First-principles data

Task: estimate the r²SCAN+rVV10 result for monoclinic Au1 Ta1 Te5 W1 in P21/m.
Answer: ρ 8.81 g/cm³, decomposition energy (negative if stable) 55 meV per atom, E_coh 4.30 eV atom⁻¹ and electronic density of states at the Fermi level N(EF) 0.30 per eV per atom